DFT-PBEsol run on (001)-oriented CrB-type yttrium monosilicide surface, 5.7 Å slab finished: density of states within about 0.2 eV of the Fermi level = 1.159 states/eV per atom